Calculated properties

| formula | space group | system | theory | bulk elastic modulus [GPa] |
|---|---|---|---|---|
| SrPt2Au3 | P6/mmm | - | PBEsol | 137 |
| ZrRh2Cu | P4/mmm | - | HSE06 | 198 |
| ordered MgS$_{0.25}$Se$_{0.5}$Te$_{0.25}$ | C2/m, No. 12 | - | PBEsol | 61 |
| Na3TaS4 | P-43m | - | SOGGA | 9 |
| Mg$_{2}$Y | P6/mmm, No. 191 | - | MACE-MPA-0 (machine-learned potential) | 36 |
| Ru$_{2}$HfSi | P4/mmm, No. 123 | - | r2SCAN | 245 |
| Ba$_{9}$TeSe$_{2}$ | C2/m, No. 12 | - | r2SCAN | 13 |
| Ag$_{2}$GeS$_{2}$Se | Cmc2$_{1}$, No. 36 | - | PET-OMat-S (machine-learned potential) | 49 |
| Zr$_{2}$CuGe | P4/mmm, No. 123 | - | PBEsol | 130 |
| Ba$_{2}$CaSe$_{3}$ | P$\bar{3}$m1, No. 164 | - | PBEsol | 43 |
| TiMoSi$_{2}$C$_{4}$ | P3m1, No. 156 | - | PBEsol | 205 |
| In2BiSb | P-4m2 | - | r2SCAN | 40 |
| HfTa$_{2}$W$_{3}$ | P$\bar{3}$m1, No. 164 | - | PBEsol | 235 |
| ordered K$_{2}$Se$_{0.5}$S$_{2.5}$ | Cm, No. 8 | - | PBEsol | 19 |
| ordered Mg$_{0.4}$Cd$_{0.2}$Zn$_{0.4}$S | I$\bar{4}$m2, No. 119 | - | LDA | 70 |
| Sr$_{4}$Au$_{4}$BiSb$_{3}$ | P$\bar{4}$3m, No. 215 | - | PBEsol | 56 |
| La$_{3}$GaO | Pm$\bar{3}$m, No. 221 | - | PBEsol | 75 |
| ZnCd4S4Te | I-4 | - | PBEsol | 59 |
| Sr$_{3}$STe$_{2}$ | I4/mmm, No. 139 | - | PET-MAD-S 1.6 (machine-learned potential) | 39 |
| Pt$_{5}$Cd | P4/mmm, No. 123 | - | PBEsol | 240 |
| HfScB$_{4}$ | P6/mmm, No. 191 | 1:1 superlattice | PET-OMAD-S (machine-learned potential) | 200 |
| CaPtGeSi$_{2}$ | I4mm, No. 107 | - | HISS | 110 |
| Fe$_{2}$NiSn | F$\bar{4}$3m, No. 216 | - | PET-OMat-S (machine-learned potential) | 138 |
| RhZnCu$_{4}$ | F$\bar{4}$3m, No. 216 | - | PET-MAD-S 1.6 (machine-learned potential) | 142 |